* a free-standing (010) film of 4 cation layers cut from non-polar orthorhombic (Pbcn) HfO2, indexed on a 4.9 × 5.7 × 5.2 Å cell, bare: r2SCAN+rVV10 (remark: not checked against measurements) mean cation Bader charge in cation layer 1 (counted from the surface, mean of both faces) 2.59 e, mean cation Bader charge in cation layer 2 (counted from the surface, mean of both faces) 2.66 e
* a free-standing (100) film of 3 cation layers cut from tetragonal (P42/nmc) ZrO2, indexed on a 3.6 × 3.6 × 5.2 Å cell, bare: r2SCAN+rVV10 (remark: not checked against measurements; the film left that phase as it relaxed, and what it became depends on the search) mean cation Bader charge in cation layer 1 (counted from the face with the higher vacuum level) 2.59 e, mean cation Bader charge in cation layer 2 (counted from the face with the higher vacuum level) 2.63 e, mean cation Bader charge in cation layer 3 (counted from the face with the higher vacuum level) 2.59 e
* a free-standing (110) film of 8 cation layers cut from monoclinic (P21/c) Hf0.5Zr0.5O2, Hf and Zr in alternate planes, bare: r2SCAN+rVV10 (remark: not checked against measurements) mean cation Bader charge in cation layer 1 (counted from the face with the higher vacuum level) 2.59 e, mean cation Bader charge in cation layer 2 (counted from the face with the higher vacuum level) 2.64 e, mean cation Bader charge in cation layer 3 (counted from the face with the higher vacuum level) 2.66 e, mean cation Bader charge in cation layer 4 (counted from the face with the higher vacuum level) 2.66 e, mean cation Bader charge in cation layer 5 (counted from the face with the higher vacuum level) 2.66 e, mean cation Bader charge in cation layer 6 (counted from the face with the higher vacuum level) 2.66 e